Compound; Symmetry; Functional; Result
YGaCu2Te4; P2/m; r2SCAN+D3(BJ)-ATM; mean atomic volume 26.8 Å³ per atom
NaSnH; P21/m; GGA-PBEsol; "Hill shear modulus 12.52 GPa; VRH Young's modulus 31.26 GPa; ν (Hill average) 0.249; longitudinal acoustic velocity (polycrystalline average) 3.137 km s⁻¹; polycrystalline transverse sound velocity 1.814 km s⁻¹; Θ_D (elastic) 218.1 K"